r2SCAN+rVV10 gives monoclinic GaPd₆Ca₂ in C2/m (uniaxial strain ε = -2% along [100]) an electronic density of states near the Fermi level (within about 0.2 eV) of 0.338 states/eV per atom.